Calculated properties

Compound & Symmetry & lab value & Functional & Result \\
\hline
NaNd₂FeO₆ & Cm & - & r²SCAN+U & crystal density 5.06 g/cc; E$_{compound}$ − E$_{competing}$ phases 269 meV per atom \\
stannite-type CdCu$_2$SiTe$_4$ & - & density = 5.86 g/cm³ (stannite, 300 K, X-ray) & r²SCAN+rVV10 & crystal density 5.86 g/cc; E$_{compound}$ − E$_{competing}$ phases 8 meV per atom; cohesive energy of the solid 3.24 eV per atom \\
Ba$_2$As & R3m & - & r²SCAN+rVV10 & crystal density 3.90 g/cc; E$_{compound}$ − E$_{competing}$ phases 179 meV per atom; cohesive energy of the solid 3.47 eV per atom; total DOS at the Fermi energy 0.34 per eV per atom \\
MgLaKTeO$_6$ & Pc & - & r²SCAN & crystal density 5.67 g/cc; E$_{compound}$ − E$_{competing}$ phases -6 meV per atom; cohesive energy of the solid 4.98 eV per atom \\
Be$_7$Cu$_{16}$CaGe$_8$Te$_{32}$ & P$\bar{4}$ & - & HSEsol & crystal density 5.88 g/cc; E$_{compound}$ − E$_{competing}$ phases 25 meV per atom \\
CoMn$_{15}$Ca$_8$P$_{16}$ & P1 & - & r²SCAN & crystal density 3.66 g/cc; E$_{compound}$ − E$_{competing}$ phases 19 meV per atom; cohesive energy of the solid 4.06 eV per atom \\
PbCu$_3$ & P4/nmm & - & r²SCAN & crystal density 9.91 g/cc; E$_{compound}$ − E$_{competing}$ phases 110 meV per atom; cohesive energy of the solid 3.52 eV per atom; total DOS at the Fermi energy 0.42 per eV per atom \\
Mo2ReSi6 & Fmmm & - & r²SCAN & crystal density 7.63 g/cc; cohesive energy of the solid 5.60 eV per atom; total DOS at the Fermi energy 0.243 per eV per atom \\
TiAcO$_3$ & I4/mcm & - & r²SCAN & crystal density 8.36 g/cc; E$_{compound}$ − E$_{competing}$ phases -28 meV per atom; cohesive energy of the solid 6.84 eV per atom; total DOS at the Fermi energy 0.31 per eV per atom \\
Hf8Cu5Pb2 & I4/mmm & - & r²SCAN & crystal density 12.54 g/cc; E$_{compound}$ − E$_{competing}$ phases 67 meV per atom; cohesive energy of the solid 5.18 eV per atom; total DOS at the Fermi energy 0.40 per eV per atom \\
VTaO$_5$ & P2$_1$/c & - & r²SCAN+U+rVV10 & crystal density 6.73 g/cc \\
Al$_4$NiBaSi$_2$ & R$\bar{3}$m & - & r²SCAN & crystal density 3.65 g/cc; cohesive energy of the solid 4.17 eV per atom; total DOS at the Fermi energy 0.37 per eV per atom \\
CoFe$_5$ZrHfSc & P$\bar{3}$m1 & - & r²SCAN & crystal density 8.28 g/cc; E$_{compound}$ − E$_{competing}$ phases 9 meV per atom; cohesive energy of the solid 5.14 eV per atom; total DOS at the Fermi energy 0.56 per eV per atom \\
ZrGaCl & P4/nmm & - & r²SCAN & crystal density 5.44 g/cc; E$_{compound}$ − E$_{competing}$ phases 290 meV per atom; cohesive energy of the solid 4.29 eV per atom; total DOS at the Fermi energy 0.30 per eV per atom \\
Rb4Ba4TiNb2WO15(O2) & P1 & - & r²SCAN & crystal density 4.92 g/cc; E$_{compound}$ − E$_{competing}$ phases 24 meV per atom; cohesive energy of the solid 5.67 eV per atom \\
ReTa$_7$Gd$_8$O$_{32}$ & C2 & - & r²SCAN & crystal density 8.85 g/cc; E$_{compound}$ − E$_{competing}$ phases 9 meV per atom; cohesive energy of the solid 7.27 eV per atom \\